Q: What does PBEsol give for Sc/W co-doped tetragonal HfO2 (P42/nmc) with 6.25% Sc and 3.12% W on the cation sites (fully relaxed, single Hf29Sc2WO64 SQS) (remark: not checked against measurements)?
A: The direction-averaged optical permittivity is 5.23.

Task: estimate the r2SCAN result for tetragonal (P42/nmc) ZrO2 (clamped to the polar phase's (001) plane at -1% biaxial strain, in its own lowest orientation) (remark: not checked against measurements).
Answer: direction-averaged optical permittivity 5.08